First-principles data

crystal	system	functional	remark	result
polar o-phase (Pca21) HfO2 (100) film with 6 layers of metal ions and vacuum on both sides	top and bottom surfaces each with 1 adsorbed NH3 per 25 Å² cell, polar direction c	r²SCAN+rVV10	not checked against measurements	fraction of the bulk polar displacement present at the slab centre, along the bulk polar direction 91 %; modulus of the in-plane polar displacement u_IP (cations relative to anions, slab centre) 0.263 angstrom; out-of-plane cation–anion polar displacement magnitude δ_⊥ at the film center 0.002 angstrom
polar o-phase (Pca21) ZrO2 (001) film with 4 layers of metal ions and vacuum on both sides	polarization along c, 1 OH⁻ adsorbed on the positive surface and 1 H⁺ on the negative surface per 27 Å² cell	r²SCAN+rVV10	not checked against measurements	fraction of the bulk polar displacement present at the slab centre, along the bulk polar direction 113 %; modulus of the in-plane polar displacement u_IP (cations relative to anions, slab centre) 0.032 angstrom; relative cation–anion displacement at the centre of the film (positive for cations shifted towards the positive surface) 0.326 angstrom
a free-standing (001) film of 6 cation layers cut from polar orthorhombic (Pca21) Hf0.5Zr0.5O2	polar axis c, Hf and Zr in alternate planes, at +3% biaxial strain, with 1 × (OH⁻ added on the positive face and H⁺ added on the negative face) per 28 Å² cell	r²SCAN+rVV10	not checked against measurements	fraction of the bulk polar displacement present at the slab centre, along the bulk polar direction 125 %; modulus of the in-plane polar displacement u_IP (cations relative to anions, slab centre) 0.015 angstrom; relative cation–anion displacement at the centre of the film (positive for cations shifted towards the positive surface) 0.311 angstrom